Simulation summary

Task: estimate the DFT (LDA) result for ZnGePSb (Cc).
Answer: electron effective mass m* 0.03 m_0

Q: What does hybrid DFT (HSE06) give for Ti3Nb3Pt2 (Pmm2)?
A: The formation enthalpy is -0.66 eV atom⁻¹.

Q: What does DFT (r2SCAN) give for Cd2MgSeTe2 (C2)?
A: The formation enthalpy is -0.69 eV atom⁻¹.

Task: estimate the HSEsol result for ZnRh2 (Fd-3m).
Answer: electronic density of states near the Fermi level (within about 0.2 eV) 0.576 states/eV per atom

Task: estimate the PET-OMat-S (machine-learned potential) result for VW2MoSi8 (Cmmm).
Answer: lowest zone-center optical phonon frequency (negative if imaginary) 138.9 cm⁻¹

Q: What does PET-OMat-S (machine-learned potential) give for Pb5S4Se (C2/m) (lattice fixed to that of Ca5S4Se) (remark: without LO-TO splitting)?
A: The highest phonon wavenumber at q = 0 (without LO–TO splitting) is 248 cm⁻¹.

Q: What does hybrid DFT (HSE06) give for Mg4TeSe3 (Pm-3m) ((111) biaxial strain, ε = -2%)?
A: The lowest zone-center optical phonon frequency (negative if imaginary) is 57.38 cm⁻¹.

Q: What does hybrid DFT (HSE06) give for Mg2AuGaSe4 (I-42m) (at 8 GPa)?
A: The relative volume variation is -10.69 %.

Q: What does PET-OMAD-S (machine-learned potential) give for Sc5SbAs4 (Immm)?
A: The bulk modulus is 81 GPa.

Task: estimate the hybrid DFT (HSE06) result for Ag5In (C2/m).
Answer: lowest zone-center optical phonon frequency (negative if imaginary) 60.61 cm⁻¹

Q: What does vdW-DF-cx give for InGa2AsSb2 (P3m1) ((10-10) biaxial strain, ε = -1.5%)?
A: The electronic density of states near the Fermi level (within about 0.2 eV) is 0.073 states/eV per atom.

Task: estimate the DFT (PBEsol) result for NdInOSe2 (P4/nmm) (at 4.5 GPa).
Answer: net magnetization 0.57 μB per atom